orthorhombic Cs$_{3}$Au$_{2}$I (#71), under uniaxial strain of -3% in the [001] direction, other dimensions fixed
functional: DFT-PBEsol
softest optical mode frequency at q = 0 (negative if unstable): 23.24 cm-1

rhombohedral ordered Ga$_{1.5}$Al$_{1.5}$BP$_{4}$ (#160)
functional: DFT-PBEsol
softest optical mode frequency at q = 0 (negative if unstable): 45.53 cm-1

TiAuAl (P-6m2)
functional: DFT-PBEsol
softest optical mode frequency at q = 0 (negative if unstable): 99.10 cm-1
300 K lattice-scattering resistivity in the basal plane: 62.39 μΩ-cm
300 K lattice-scattering resistivity along c: 22.51 μΩ-cm
electron-phonon coupling parameter: 0.444
mean free path of electrons at room temperature: 3.678 nm

PdCu4Sb (F-43m), at 12 GPa
functional: DFT-PBEsol
softest optical mode frequency at q = 0 (negative if unstable): 47.29 cm-1

rhombohedral Cd$_{3}$S$_{2}$Te (#160)
functional: DFT-PBEsol
softest optical mode frequency at q = 0 (negative if unstable): 27.73 cm-1
directionally averaged lattice thermal conductivity κ$_{L}$ at room temperature: 4.199 W/m·K
phonon thermal conductivity perpendicular to the c-axis at room temperature: 4.582 W/m·K
lattice thermal conductivity κ$_{L}$ along c at room temperature: 3.433 W/m·K
average κ$_{L}$ at room temperature (isotopically pure): 4.283 W/m·K

trigonal LaH$_{2}$I (#164)
functional: vdW-DF3-opt2
softest optical mode frequency at q = 0 (negative if unstable): 35.56 cm-1

trigonal Sn$_{4}$Ge$_{7}$Si (#156)
functional: DFT (r2SCAN)
softest optical mode frequency at q = 0 (negative if unstable): 29.52 cm-1

rhombohedral B$_{4}$PAsSb$_{2}$ (#160)
functional: DFT-PBEsol
softest optical mode frequency at q = 0 (negative if unstable): 78.93 cm-1